compound & symmetry & method & result \\
\hline
hafnium nitride (Hf$_{4}$N$_{3}$) & R3m & r2SCAN & width of the hyperbolic range of photon energy 0.00 eV; chroma C* 8; lightness L* 77; redness a* 0.00; yellowness b* 8.4; least plasma energy over polarisations 2.08 eV \\
Pd6SnBi2 & I4mm & r2SCAN+rVV10 & width of the hyperbolic range of photon energy 0.00 eV; chroma C* 4; lightness L* 85; redness a* 0.00; yellowness b* 4; least plasma energy over polarisations 2.90 eV \\
rock-salt stannous telluride & - & r2SCAN+rVV10 & width of the hyperbolic range of photon energy 0.00 eV; chroma C* 7; lightness L* 88.6; redness a* 7; yellowness b* 0.0; share of sunlight that a flat surface absorbs 30 % \\
HoFeCo & Imma & r2SCAN & width of the hyperbolic range of photon energy 0.00 eV; chroma C* 3; lightness L* 80; redness a* 2; yellowness b* 3; least plasma energy over polarisations 3.41 eV \\
hafnium zirconium nitride (HfZrN) & Pmn2$_{1}$ & r2SCAN & width of the hyperbolic range of photon energy 0.00 eV; chroma C* 5; lightness L* 70; redness a* 5; yellowness b* 0.0; least plasma energy over polarisations 3.08 eV \\
Ta2CN & P4/mmm & r2SCAN & width of the hyperbolic range of photon energy 0.00 eV; chroma C* 11; lightness L* 94; redness a* -3; yellowness b* 11; least plasma energy over polarisations 9.20 eV \\
BCo$_{5}$Si$_{2}$ & I4/mcm & r2SCAN & width of the hyperbolic range of photon energy 0.00 eV; chroma C* 1; lightness L* 75; redness a* 1; yellowness b* 1; least plasma energy over polarisations 2.07 eV \\
titanium chromium silicide (Ti$_{2}$Cr$_{3}$Si) & P6$_{3}$/mmc & r2SCAN & width of the hyperbolic range of photon energy 0.00 eV; chroma C* 5; lightness L* 82.8; redness a* -2; yellowness b* 4; least plasma energy over polarisations 3.64 eV \\
yttrium platinum germanide (Y$_{2}$PtGe) & P2$_{1}$/m & r2SCAN & width of the hyperbolic range of photon energy 0.00 eV; chroma C* 11; lightness L* 77; redness a* -3; yellowness b* 10; least plasma energy over polarisations 0.99 eV \\
Ge$_{2}$Si$_{2}$Sm$_{3}$ & Immm & r2SCAN & width of the hyperbolic range of photon energy 0.00 eV; chroma C* 8; lightness L* 75; redness a* 5; yellowness b* 6; least plasma energy over polarisations 2.22 eV \\
V$_{4}$W$_{3}$Al intermetallic & Im$\bar{3}$m & r2SCAN & width of the hyperbolic range of photon energy 0.00 eV; chroma C* 5; lightness L* 78; redness a* 5; yellowness b* 0.0; least plasma energy over polarisations 4.52 eV \\
Ba$_{3}$Ge$_{2}$N$_{2}$ & P2$_{1}$/m & r2SCAN+rVV10 & width of the hyperbolic range of photon energy 0.60 eV; chroma C* 3; lightness L* 64; redness a* -1; yellowness b* 3; least plasma energy over polarisations 0.41 eV \\
Y$_{3}$Co$_{3}$Ga$_{8}$ intermetallic & Immm & r2SCAN & width of the hyperbolic range of photon energy 0.00 eV; chroma C* 2; lightness L* 78.2; redness a* 1; yellowness b* 1; least plasma energy over polarisations 1.66 eV \\
La$_{2}$ZnBi$_{4}$ intermetallic & P$\bar{4}$m2 & r2SCAN & width of the hyperbolic range of photon energy 0.14 eV; chroma C* 3; lightness L* 74; redness a* 1; yellowness b* -3; least plasma energy over polarisations 2.11 eV \\
Ti3Ni4P4 & Pm & r2SCAN & width of the hyperbolic range of photon energy 0.00 eV; chroma C* 1; lightness L* 76; redness a* 1; yellowness b* 0.6; share of sunlight that a flat surface absorbs 46 % \\
lithium copper germanide (Li$_{2}$Cu$_{3}$Ge) & R$\bar{3}$m & r2SCAN & width of the hyperbolic range of photon energy 0.00 eV; chroma C* 5; lightness L* 83; redness a* 2; yellowness b* 4; least plasma energy over polarisations 5.02 eV \\
ordered Sc$_{1.5}$In$_{0.5}$N & P6$_{3}$/mmc & r2SCAN & width of the hyperbolic range of photon energy 0.52 eV; chroma C* 19; lightness L* 74.8; redness a* -1; yellowness b* 19; least plasma energy over polarisations 1.19 eV \\
Zr$_{6}$NiGa$_{2}$ intermetallic & P$\bar{6}$2m & r2SCAN & width of the hyperbolic range of photon energy 0.00 eV; chroma C* 2; lightness L* 79; redness a* 0.00; yellowness b* 2; least plasma energy over polarisations 2.38 eV \\
Ti$_{13}$Ni$_{2}$ intermetallic & P$\bar{1}$ & r2SCAN+rVV10 & width of the hyperbolic range of photon energy 0.00 eV; chroma C* 2; lightness L* 79; redness a* 0.00; yellowness b* 1; least plasma energy over polarisations 1.68 eV \\
cobalt aluminum silicide (Co$_{3}$Al$_{2}$Si) & P4/mmm & r2SCAN & width of the hyperbolic range of photon energy 0.00 eV; chroma C* 2; lightness L* 70; redness a* -1; yellowness b* 0.0; least plasma energy over polarisations 4.61 eV \\
scandium platinum germanide (Sc$_{2}$PtGe) & Fm$\bar{3}$m & r2SCAN & width of the hyperbolic range of photon energy 0.00 eV; chroma C* 7; lightness L* 67; redness a* 4; yellowness b* -6; least plasma energy over polarisations 5.09 eV \\
ω-Al$_{7}$Cu$_{2}$Ru & - & r2SCAN & width of the hyperbolic range of photon energy 0.00 eV; chroma C* 1; lightness L* 80; redness a* -1; yellowness b* 0.0; least plasma energy over polarisations 2.99 eV \\
Mo12NiSi3 & Pmmm & r2SCAN & width of the hyperbolic range of photon energy 0.00 eV; chroma C* 1; lightness L* 82.4; redness a* 0.00; yellowness b* 1; least plasma energy over polarisations 2.65 eV \\
scandium platinum phosphide (ScPtP) & Pnma & r2SCAN & width of the hyperbolic range of photon energy 0.00 eV; chroma C* 2; lightness L* 76; redness a* -1; yellowness b* 1; share of sunlight that a flat surface absorbs 52 % \\
Rh7Ir2 & P-31m & r2SCAN & width of the hyperbolic range of photon energy 0.00 eV; chroma C* 3; lightness L* 92; redness a* -1; yellowness b* 3; least plasma energy over polarisations 8.11 eV \\
Hg7In & Fm-3m & r2SCAN & width of the hyperbolic range of photon energy 0.00 eV; chroma C* 7; lightness L* 83; redness a* -3; yellowness b* -7; least plasma energy over polarisations 5.07 eV \\
Ag$_{2}$S$_{2}$Te & C2/m & r2SCAN+rVV10 & width of the hyperbolic range of photon energy 0.00 eV; chroma C* 4; lightness L* 69.4; redness a* -1; yellowness b* -3; least plasma energy over polarisations 1.83 eV \\
hafnium carbide (Hf$_{6}$C) & P$\bar{3}$1m & r2SCAN & width of the hyperbolic range of photon energy 0.00 eV; chroma C* 2; lightness L* 78; redness a* -2; yellowness b* -0.4; least plasma energy over polarisations 2.18 eV \\
Sc$_{3}$AgGa$_{2}$ intermetallic & P$\bar{3}$m1 & r2SCAN & width of the hyperbolic range of photon energy 0.00 eV; chroma C* 1; lightness L* 75.8; redness a* 1; yellowness b* 0.0; least plasma energy over polarisations 2.47 eV \\
scandium sulfide (Sc$_{6}$S$_{5}$) & C2/m & r2SCAN & width of the hyperbolic range of photon energy 0.00 eV; chroma C* 10; lightness L* 83; redness a* 3; yellowness b* 9; least plasma energy over polarisations 2.40 eV \\
NbMo$_{5}$ intermetallic & Cmmm & r2SCAN & width of the hyperbolic range of photon energy 0.00 eV; chroma C* 1; lightness L* 81.7; redness a* 0.00; yellowness b* 0.0; least plasma energy over polarisations 7.40 eV \\
SmMo6S8 & R-3 & r2SCAN & width of the hyperbolic range of photon energy 0.00 eV; chroma C* 4; lightness L* 72.6; redness a* -1; yellowness b* 4; least plasma energy over polarisations 1.02 eV \\